monoclinic hafnia, zirconium–titanium complex (ZrHf–TiHf), charge -2, spin 1, about C1 symmetry, nucleus: Zr with 7 O at 1.96 to 2.31 Å, part of the defect, 3.91 Å from the atom with the most spin
functional: DD-PBE0 on HSE06 geometries
remark: hardly checked against measurements for such a metal; the isotropic part is numerically unsure by about 3 MHz; the isotropic part lacks core polarization
a_iso(⁹¹Zr): 1.78 MHz

monoclinic zirconium dioxide (P2_1/c, No. 14), nickel substituting for zirconium (NiZr), charge -2, spin 1, about C1 symmetry, nucleus: Zr with 7 O at 1.97 to 2.33 Å, 3.8 Å from the atom with the most spin
functional: r2SCAN on HSE06 geometries
remark: hardly checked against measurements for such a metal; the isotropic part is numerically unsure by about 3 MHz; the isotropic part lacks core polarization; in a test radical the isotropic part was over 25% off the all-electron value
a_iso(⁹¹Zr): -4.78 MHz

zircon (ZrSiO4), hydrogen–fluorine complex (H_i–F_O), charge +1, spin 1/2, about C1 symmetry, nucleus: Zr with 7 O at 2.12 to 2.49 Å and 1 F at 2.35 Å, with the most spin
functional: PBEsol on HSE06 geometries
remark: hardly checked against measurements for such a metal; this charge is never the stable one; much of the isotropic part may be the PAW potential's error; the isotropic part is numerically unsure by about 3 MHz; the orbital term is left out, and may be large; the isotropic part lacks core polarization
a_iso(⁹¹Zr): 98.0 MHz

HZO (Pc, No. 7), gold substituting for hafnium (AuHf), polar orthorhombic phase, Hf and Zr in alternate (001) planes, charge -2, spin 1/2, about C1 symmetry, nucleus: Zr with 7 O at 2.05 to 2.23 Å, 3.44 Å from the atom with the most spin
functional: r2SCAN on HSE06 geometries
remark: hardly checked against measurements for such a metal; the isotropic part is numerically unsure by about 3 MHz; the isotropic part lacks core polarization; in a test radical the isotropic part was over 25% off the all-electron value
a_iso(⁹¹Zr): 2.95 MHz